cubic Ba2InReO6 (Fm-3m) by r²SCAN => reflectivity for light of wavelength 450 nm 16 %, reflectivity for light of wavelength 550 nm 14 %, reflectivity for light of wavelength 633 nm 12 %, reflectivity for light of wavelength 650 nm 12 %
hexagonal TiAl5 (P6_322) by r²SCAN => reflectivity for light of wavelength 450 nm 58 %, reflectivity for light of wavelength 550 nm 59 %, reflectivity for light of wavelength 633 nm 62 %, reflectivity for light of wavelength 650 nm 62 %